OSG (SiCOH) with a Si-CH₂-Si to Si-O-Si ratio of 1:3 (Si₃₂C₁₆O₄₈H₃₂ cell), reaction Si-O + HF → Si-F + H-O of one molecule with one Si-O bond, before reaction, molecule next to a 1.62 Å scissile bond chosen as representative, where the attacked silicon has 4 O ligands and the leaving oxygen binds 2 Si at 144° to the bond by r2SCAN+rVV10 (remark: the glass is a bond-switching model) → distance from the attacked Si to the leaving O 1.65 Å, distance from the attacked Si to the molecule's F 3.57 Å, distance from the molecule's F to the transferred H 0.95 Å, distance from the leaving O to the transferred H 1.68 Å